Relaxed structures from a DFT study of Ge on Ga's site at the As core of the 30° Shockley partial in GaAs (F-43m)

They can include metastable forms and reference structures, such as a clean host or a free molecule. Learned potentials proposed many of the starting structures, and made any amorphous part.

The defect in the dipole's cell (As288Ga287Ge, charge -1), relaxed in r2SCAN:
576
Lattice="21.4436 -19.6645 0.9696 20.3312 19.6645 -0.8532 0 0 16.0337" pbc="T T T"
As 12.493 9.409 -0.362
Ga 28.733 10.176 -0.307
As 17.195 6.133 -0.186
As 24.146 6.115 -0.152
Ga 19.516 6.94 -0.152
Ga 26.45 6.931 -0.204
As 19.486 9.393 -0.163
As 26.42 9.377 -0.203
Ga 14.829 10.216 -0.234
Ga 21.803 10.205 -0.156
As 14.853 12.676 -0.206
Ga 17.262 3.682 -0.122
Ga 24.216 3.665 -0.099
As 21.796 12.66 -0.123
Ga 17.184 13.488 -0.131
Ga 24.106 13.474 -0.145
As 24.136 15.929 -0.073
Ga 15.216 0.414 0.046
Ga 22.024 0.396 0.042
As 17.251 15.943 -0.046
Ga 19.583 16.776 -0.019
As 12.975 -0.457 0.135
Ga 13.051 -2.922 0.24
Ga 26.861 -2.856 0.234
As 10.822 -3.876 0.403
As 31.644 -3.583 0.393
Ga 31.623 -6.065 0.493
As 8.271 -7.072 0.586
Ga 6.101 -2.902 0.734
Ga 34 -2.805 0.86
As 6.141 -0.426 0.856
Ga 3.905 0.44 0.966
As 41.226 -0.425 1.099
Ga 38.937 0.412 1.159
As 4.221 2.884 1.204
As 34.163 -0.364 1.277
Ga 6.583 3.69 1.267
As 6.637 6.148 1.367
Ga 34.489 3.755 1.503
As 34.524 6.196 1.529
Ga 8.983 6.931 1.554
Ga 11.328 10.256 1.615
Ge 10.037 -5.788 1.692
As 11.431 2.809 1.678
As 32.191 2.997 1.673
As 13.69 6.132 1.718
Ga 29.911 6.999 1.671
As 29.89 9.435 1.698
As 9.573 -0.612 1.765
Ga 13.744 3.675 1.793
Ga 27.681 3.68 1.85
As 27.623 6.134 1.791
Ga 16.017 6.946 1.803
As 15.999 9.402 1.784
As 22.952 9.379 1.845
Ga 18.325 10.212 1.839
Ga 25.26 10.193 1.81
As 18.431 2.854 1.907
As 25.383 2.855 1.909
Ga 20.743 3.666 1.918
As 20.675 6.118 1.861
Ga 22.987 6.929 1.854
As 25.187 12.64 1.87
As 18.335 12.669 1.876
Ga 20.655 13.486 1.896
As 23.22 -0.421 2.045
As 30.044 -0.406 1.953
Ga 25.52 0.403 2.007
As 20.709 15.942 1.979
Ga 23.027 16.77 1.962
As 16.279 -0.419 2.107
Ga 11.759 0.391 2.065
Ga 18.574 0.404 2.065
As 18.731 -16.789 2.206
Ga 21.043 -15.958 2.174
As 21.108 -13.503 2.248
As 21.045 -3.687 2.186
Ga 16.409 -2.875 2.209
Ga 23.356 -2.872 2.189
Ga 16.497 -12.666 2.308
Ga 23.427 -12.685 2.259
As 16.503 -10.219 2.327
As 23.451 -10.228 2.285
Ga 18.809 -9.405 2.286
Ga 25.774 -9.413 2.33
As 18.788 -6.953 2.265
As 25.769 -6.956 2.303
Ga 14.192 -6.156 2.305
Ga 21.098 -6.141 2.252
As 14.117 -3.703 2.297
As 28.053 -3.677 2.282
Ga 30.373 -2.818 2.319
Ga 11.886 -9.474 2.435
Ga 28.093 -6.133 2.375
Ga 9.582 -3.036 2.382
Ga 32.171 0.657 2.375
As 30.449 -10.257 2.481
As 32.792 -6.932 2.534
As 11.932 -7.043 2.56
Ga 7.147 -6.229 2.62
As 7.246 -3.764 2.675
Ga 7.5 0.426 2.738
Ga 35.134 -6.148 2.757
As 35.191 -3.691 2.842
Ga 37.547 -2.889 2.937
As 2.836 -0.427 2.976
Ga 0.553 0.418 3.036
As 37.791 -0.436 3.145
Ga 35.509 0.369 3.242
As 7.792 2.838 3.264
As 35.617 2.857 3.456
Ga 10.17 3.585 3.604
As 10.164 6.073 3.591
Ga 33.383 6.99 3.562
As 12.494 9.407 3.648
Ga 31.086 3.849 3.689
As 31.052 6.262 3.679
Ga 12.492 6.932 3.697
Ga 28.735 10.235 3.726
As 14.926 2.852 3.841
As 28.843 2.862 3.842
As 17.188 6.123 3.824
Ga 26.466 6.948 3.801
As 19.485 9.39 3.846
As 26.431 9.398 3.801
Ga 14.825 10.221 3.776
As 14.844 12.683 3.806
As 21.917 2.852 3.932
Ga 17.252 3.669 3.891
Ga 24.22 3.67 3.908
As 24.159 6.123 3.855
Ga 19.509 6.935 3.858
Ga 21.803 10.206 3.855
As 21.788 12.663 3.9
Ga 17.176 13.488 3.883
Ga 24.093 13.485 3.888
As 24.175 15.944 3.94
Ga 22.06 0.401 4.04
Ga 28.914 0.383 3.979
As 17.233 15.944 3.975
Ga 19.563 16.773 3.997
As 19.767 -0.42 4.06
As 26.629 -0.421 4.056
Ga 15.055 0.405 4.08
As 22.186 -16.784 4.172
Ga 17.579 -15.963 4.228
Ga 24.515 -15.953 4.184
As 17.58 -3.694 4.211
As 24.533 -3.692 4.217
Ga 19.879 -2.873 4.18
As 12.732 -0.438 4.188
As 17.641 -13.505 4.294
As 24.586 -13.498 4.266
Ga 19.95 -12.684 4.26
Ga 26.917 -12.683 4.33
As 19.967 -10.228 4.286
As 26.951 -10.222 4.348
Ga 15.347 -9.411 4.341
Ga 22.282 -9.412 4.286
As 15.327 -6.962 4.325
As 22.268 -6.957 4.265
Ga 17.631 -6.148 4.275
Ga 24.586 -6.145 4.291
Ga 12.934 -2.889 4.299
Ga 26.849 -2.865 4.251
As 13.047 -10.242 4.433
As 29.299 -6.932 4.406
As 31.661 -3.581 4.398
Ga 29.285 -9.405 4.458
Ga 10.701 -6.16 4.545
Ga 31.629 -6.064 4.499
As 10.639 -3.664 4.515
As 8.376 -6.988 4.605
Ga 6.167 -2.902 4.714
As 6.42 -0.436 4.811
Ga 34.041 -2.843 4.853
Ga 4.096 0.414 4.938
Ga 32.257 0.652 4.859
As 41.155 -0.426 5.129
Ga 38.868 0.414 5.201
As 4.249 2.873 5.202
As 34.382 -0.43 5.273
Ga 6.596 3.683 5.263
As 6.647 6.143 5.366
Ga 34.514 3.751 5.483
As 34.539 6.189 5.543
As 32.23 2.975 5.638
Ga 8.988 6.931 5.556
Ga 11.327 10.258 5.623
As 11.383 2.782 5.71
As 13.675 6.112 5.732
Ga 29.906 7.008 5.71
As 29.892 9.442 5.716
Ga 13.721 3.646 5.811
Ga 27.672 3.686 5.828
As 27.619 6.14 5.8
Ga 16.007 6.934 5.812
As 15.994 9.393 5.79
Ga 18.321 10.206 5.847
Ga 25.271 10.198 5.818
As 30.245 -0.35 5.947
As 18.438 2.855 5.913
As 25.376 2.856 5.919
Ga 20.749 3.669 5.925
As 20.681 6.121 5.868
Ga 22.995 6.934 5.859
As 22.96 9.386 5.853
As 25.252 12.648 5.861
As 18.331 12.662 5.885
Ga 20.648 13.485 5.91
Ga 18.591 0.404 6.037
Ga 25.483 0.403 6.046
As 20.713 15.941 5.979
Ga 23.031 16.779 5.958
As 16.301 -0.425 6.055
As 23.194 -0.423 6.073
As 18.717 -16.788 6.218
Ga 21.033 -15.957 6.185
As 21.042 -3.689 6.2
Ga 16.412 -2.88 6.204
Ga 23.352 -2.873 6.201
As 21.103 -13.501 6.257
Ga 16.506 -12.666 6.314
Ga 23.423 -12.677 6.269
As 16.504 -10.217 6.339
As 23.453 -10.222 6.293
Ga 18.812 -9.407 6.297
Ga 25.778 -9.406 6.34
As 18.794 -6.955 6.282
As 25.778 -6.947 6.31
Ga 14.164 -6.17 6.341
Ga 21.102 -6.142 6.264
As 14.123 -3.716 6.278
As 28.077 -3.658 6.286
Ga 30.402 -2.782 6.317
Ga 11.625 0.376 6.266
Ga 11.884 -9.448 6.446
Ga 28.105 -6.12 6.382
As 30.451 -10.257 6.488
As 11.873 -7.014 6.501
As 32.788 -6.931 6.545
Ga 7.23 -6.221 6.636
Ga 9.53 -3.009 6.628
As 7.227 -3.775 6.711
Ga 35.128 -6.146 6.777
As 35.175 -3.687 6.878
As 2.873 -0.417 6.915
Ga 7.352 0.433 6.944
Ga 37.527 -2.878 6.959
Ga 0.584 0.42 6.992
As 37.708 -0.418 7.201
As 9.516 -0.616 7.259
Ga 35.413 0.445 7.334
As 7.758 2.855 7.288
As 35.602 2.901 7.481
Ga 10.148 3.602 7.628
As 10.154 6.083 7.603
Ga 33.378 6.991 7.568
Ga 31.088 3.732 7.675
As 31.073 6.182 7.678
Ga 12.488 6.933 7.706
As 12.492 9.407 7.655
Ga 28.731 10.226 7.737
As 14.947 2.849 7.848
As 28.815 2.887 7.84
As 17.195 6.131 7.832
Ga 26.46 6.94 7.814
As 26.43 9.39 7.811
Ga 14.827 10.215 7.783
As 14.849 12.676 7.812
Ga 29.001 0.443 7.912
As 21.914 2.851 7.943
Ga 17.26 3.679 7.896
Ga 24.219 3.671 7.919
As 24.153 6.123 7.866
Ga 19.516 6.94 7.865
As 19.488 9.394 7.854
Ga 21.805 10.207 7.862
As 21.804 12.661 7.901
Ga 17.179 13.487 7.889
Ga 24.117 13.475 7.88
As 24.14 15.931 7.946
As 26.702 -0.408 8.032
As 17.25 15.943 7.973
Ga 19.581 16.777 8.001
As 19.725 -0.418 8.078
Ga 15.212 0.408 8.066
Ga 22.025 0.398 8.059
As 22.194 -16.784 8.171
Ga 17.581 -15.959 8.244
Ga 24.523 -15.956 8.182
As 17.565 -3.689 8.223
As 24.545 -3.684 8.221
Ga 19.867 -2.87 8.19
As 12.968 -0.463 8.154
As 17.642 -13.503 8.305
As 24.589 -13.5 8.266
Ga 19.951 -12.683 8.271
Ga 26.922 -12.693 8.334
As 19.973 -10.228 8.295
Ga 22.286 -9.41 8.295
As 15.323 -6.963 8.342
As 22.278 -6.955 8.273
Ga 17.625 -6.144 8.285
Ga 24.595 -6.139 8.298
Ga 12.99 -2.929 8.301
Ga 26.863 -2.856 8.251
As 13.035 -10.229 8.447
As 26.952 -10.229 8.356
Ga 15.342 -9.414 8.355
As 29.295 -6.935 8.416
As 31.643 -3.584 8.41
Ga 29.284 -9.409 8.465
Ga 10.738 -6.312 8.533
Ga 31.622 -6.065 8.51
As 10.758 -3.901 8.494
As 8.394 -7.006 8.619
Ga 6.107 -2.907 8.735
Ga 34 -2.806 8.877
As 6.143 -0.429 8.875
Ga 3.906 0.44 8.984
As 41.225 -0.424 9.116
Ga 38.937 0.412 9.176
As 4.221 2.884 9.221
As 34.164 -0.365 9.294
Ga 6.583 3.686 9.285
As 6.637 6.145 9.385
Ga 34.491 3.752 9.523
As 34.529 6.192 9.557
Ga 8.982 6.93 9.571
Ga 11.327 10.255 9.632
As 11.427 2.807 9.696
As 32.193 2.995 9.69
As 13.688 6.13 9.735
Ga 29.914 7.005 9.69
As 29.899 9.441 9.717
As 9.584 -0.627 9.785
Ga 13.742 3.672 9.811
As 27.626 6.138 9.809
Ga 16.016 6.945 9.82
As 15.999 9.401 9.801
Ga 25.276 10.204 9.827
As 18.433 2.855 9.924
As 25.385 2.858 9.926
Ga 20.746 3.67 9.935
Ga 27.682 3.683 9.867
As 20.681 6.123 9.878
Ga 22.995 6.937 9.871
As 22.964 9.39 9.862
Ga 18.325 10.212 9.856
As 18.335 12.669 9.893
As 25.27 12.655 9.864
Ga 20.655 13.486 9.913
As 30.044 -0.406 9.971
Ga 25.521 0.405 10.024
As 20.711 15.942 9.996
Ga 23.03 16.772 9.979
As 16.278 -0.419 10.126
As 23.222 -0.419 10.062
Ga 11.767 0.391 10.09
Ga 18.574 0.405 10.082
As 18.732 -16.789 10.224
Ga 21.043 -15.958 10.191
As 21.051 -3.687 10.2
Ga 16.407 -2.875 10.227
Ga 23.36 -2.87 10.204
As 21.108 -13.503 10.265
Ga 16.501 -12.67 10.324
Ga 23.427 -12.685 10.276
As 16.509 -10.223 10.345
As 23.451 -10.228 10.303
Ga 18.814 -9.408 10.301
Ga 25.774 -9.413 10.347
As 18.799 -6.955 10.284
As 25.77 -6.956 10.32
Ga 21.106 -6.14 10.268
As 14.118 -3.711 10.32
As 28.053 -3.677 10.299
Ga 30.373 -2.818 10.336
Ga 14.163 -6.171 10.363
Ga 28.094 -6.133 10.392
Ga 9.568 -3.021 10.43
Ga 32.172 0.656 10.393
As 30.448 -10.258 10.499
Ga 11.892 -9.437 10.487
As 11.871 -7 10.543
As 32.79 -6.933 10.551
Ga 7.251 -6.206 10.645
As 7.256 -3.758 10.687
Ga 35.131 -6.149 10.775
Ga 7.498 0.409 10.763
As 35.189 -3.691 10.86
Ga 37.545 -2.889 10.955
As 2.834 -0.426 10.993
Ga 0.551 0.419 11.053
As 37.791 -0.436 11.162
Ga 35.509 0.368 11.259
As 7.797 2.826 11.277
As 35.619 2.855 11.475
Ga 10.171 3.584 11.624
As 10.164 6.071 11.608
Ga 33.381 7.01 11.581
Ga 31.088 3.851 11.704
As 31.057 6.263 11.694
Ga 12.492 6.931 11.713
As 12.493 9.406 11.664
Ga 28.744 10.233 11.749
As 17.189 6.125 11.841
Ga 26.47 6.952 11.82
As 26.438 9.402 11.819
Ga 14.825 10.22 11.792
As 14.843 12.683 11.822
As 14.927 2.852 11.858
As 21.92 2.854 11.949
As 28.844 2.865 11.859
Ga 17.252 3.67 11.908
Ga 24.222 3.673 11.925
As 24.163 6.126 11.872
Ga 19.512 6.938 11.874
As 19.489 9.393 11.861
Ga 21.808 10.208 11.87
As 21.81 12.665 11.903
Ga 17.175 13.488 11.899
Ga 24.125 13.483 11.881
Ga 28.915 0.385 11.996
As 17.233 15.944 11.991
As 24.184 15.943 11.951
Ga 19.562 16.774 12.012
As 19.77 -0.418 12.076
As 26.63 -0.42 12.072
Ga 15.057 0.406 12.101
Ga 22.062 0.403 12.056
As 22.186 -16.783 12.189
Ga 17.579 -15.962 12.246
Ga 24.515 -15.954 12.202
As 17.593 -3.693 12.22
As 24.533 -3.691 12.234
Ga 19.887 -2.871 12.193
As 12.735 -0.439 12.21
As 17.642 -13.505 12.312
As 24.585 -13.498 12.284
Ga 19.95 -12.684 12.277
Ga 26.917 -12.685 12.348
As 19.968 -10.228 12.305
Ga 22.282 -9.411 12.303
As 15.339 -6.966 12.347
As 22.271 -6.957 12.282
Ga 17.633 -6.147 12.288
Ga 24.588 -6.144 12.308
Ga 12.941 -2.891 12.319
Ga 26.85 -2.864 12.268
As 26.951 -10.223 12.366
Ga 15.348 -9.409 12.354
As 29.298 -6.932 12.424
As 31.66 -3.581 12.415
As 13.049 -10.224 12.468
Ga 29.284 -9.406 12.475
Ga 31.628 -6.064 12.516
As 10.647 -3.693 12.503
As 8.427 -6.986 12.616
Ga 10.768 -6.196 12.61
Ga 6.178 -2.908 12.742
As 6.417 -0.441 12.833
Ga 34.04 -2.843 12.871
Ga 32.257 0.653 12.876
Ga 4.093 0.413 12.955
As 41.153 -0.425 13.145
Ga 38.867 0.415 13.219
As 4.251 2.872 13.219
As 34.381 -0.43 13.291
Ga 6.6 3.676 13.279
As 6.648 6.139 13.381
Ga 34.513 3.756 13.498
As 34.538 6.193 13.556
Ga 8.987 6.93 13.573
Ga 11.327 10.258 13.64
As 11.386 2.784 13.728
As 32.23 2.977 13.654
As 13.676 6.113 13.748
Ga 29.916 7.023 13.722
As 29.933 9.454 13.721
Ga 13.722 3.649 13.827
Ga 27.674 3.692 13.845
As 27.626 6.147 13.818
Ga 16.008 6.935 13.828
As 15.996 9.394 13.806
Ga 25.274 10.197 13.834
As 18.44 2.856 13.929
As 25.379 2.858 13.935
Ga 20.75 3.67 13.942
As 20.682 6.123 13.884
Ga 22.994 6.935 13.875
As 22.961 9.387 13.869
Ga 18.323 10.207 13.862
As 25.255 12.648 13.87
As 18.337 12.663 13.895
Ga 20.656 13.484 13.914
As 30.244 -0.349 13.964
As 20.716 15.941 13.992
Ga 23.035 16.777 13.97
As 16.306 -0.426 14.072
As 23.195 -0.422 14.089
Ga 18.593 0.406 14.053
Ga 25.484 0.405 14.062
As 18.717 -16.787 14.236
Ga 21.033 -15.956 14.203
As 21.043 -3.687 14.217
Ga 16.422 -2.883 14.209
Ga 23.352 -2.872 14.218
As 21.103 -13.5 14.276
Ga 16.505 -12.66 14.331
Ga 23.422 -12.677 14.286
As 23.451 -10.221 14.311
Ga 18.808 -9.405 14.313
As 18.796 -6.953 14.295
As 25.777 -6.947 14.329
Ga 14.063 -6.22 14.315
Ga 21.103 -6.141 14.28
As 14.155 -3.743 14.266
As 28.076 -3.658 14.304
Ga 30.401 -2.781 14.334
Ga 11.624 0.378 14.284
As 16.502 -10.214 14.358
Ga 25.777 -9.406 14.357
Ga 11.894 -9.282 14.442
Ga 28.104 -6.119 14.399
As 30.451 -10.258 14.504
As 32.788 -6.931 14.562
Ga 7.23 -6.212 14.611
Ga 9.531 -3.016 14.607
As 11.776 -6.879 14.69
As 7.229 -3.773 14.739
Ga 35.128 -6.146 14.793
As 35.175 -3.687 14.895
As 2.872 -0.419 14.931
Ga 37.527 -2.877 14.975
Ga 0.583 0.419 15.008
Ga 7.356 0.431 14.961
As 37.707 -0.418 15.218
As 9.518 -0.621 15.275
As 7.76 2.854 15.307
Ga 35.413 0.447 15.35
As 35.601 2.903 15.496
Ga 10.15 3.603 15.646
As 10.155 6.084 15.62
Ga 33.374 7.009 15.572
Ga 31.087 3.736 15.691
As 31.073 6.186 15.692
Ga 12.489 6.935 15.722
Ga 29.001 0.444 15.928
As 14.95 2.854 15.864
As 28.815 2.888 15.856
As 26.701 -0.408 16.048
As 21.912 2.847 15.96
As 19.724 -0.419 16.094
As 22.194 -16.785 16.188
Ga 24.523 -15.956 16.199
As 17.564 -3.689 16.237
As 24.543 -3.684 16.24
Ga 19.864 -2.871 16.207
Ga 17.58 -15.956 16.262
As 17.639 -13.5 16.323
As 24.589 -13.5 16.283
Ga 19.949 -12.681 16.289
Ga 26.922 -12.693 16.348
As 19.969 -10.226 16.313
Ga 22.284 -9.409 16.313
As 15.316 -6.955 16.315
As 22.274 -6.954 16.292
Ga 17.615 -6.145 16.291
Ga 24.592 -6.139 16.316
As 13.023 -10.213 16.422
As 26.952 -10.229 16.371
Ga 15.331 -9.403 16.374
As 29.295 -6.935 16.433
Ga 29.284 -9.409 16.481
